[PBE+D3(BJ)] rhombohedral LaRbS₂ (R3̄m): hole mass (harmonic mean over directions) = 0.704 m_e
[DFT (LDA)] trigonal Be₂CdN₂ (P3̄m1), lattice parameters set to MgBe₂N₂ values: hole mass (harmonic mean over directions) = 0.556 m_e
[DFT-PBE] tetragonal VNb₂TaO₁₀ (P4̄): hole mass (harmonic mean over directions) = 1.832 m_e
[DFT (LDA)] TiO2 (Pnma), -1.5% biaxial strain in the (001) plane: hole mass (harmonic mean over directions) = 2.598 m_e [expt.: unstrained TiO2 (anatase, I41/amd): hole mass 0.8 m_e]